{"compound": "AgBi3O6 (10-1)", "space_group": "P2/m", "method": "r2SCAN meta-GGA", "VBM depth below vacuum [eV]": 5.43}